Simulation summary

Y2HfIrSi2 [P-4m2] by r2SCAN → electronic density of states near the Fermi level (within about 0.4 eV) 0.713 states/eV per atom
WRh3 [P63/mmc] by r2SCAN-L (remark: doubtful: the average over energy may be far from the value at the Fermi level itself, and can even change the other way) → electronic density of states near the Fermi level (within about 0.4 eV) 0.725 states/eV per atom